According to DFT-r2SCAN, CoSmSi (space group #129) has a density of 7.15 g/cm³, an energy above competing phases of -54 meV/atom and a states at Fermi level of 0.35 per eV per atom.
According to r2SCAN+rVV10, Mn<sub>2</sub>Ba<sub>3</sub>As<sub>2</sub>Te<sub>2</sub> (space group #62) has a density of 5.45 g/cm³, an energy above competing phases of 216 meV/atom and a cohesive energy of 4.03 eV/atom.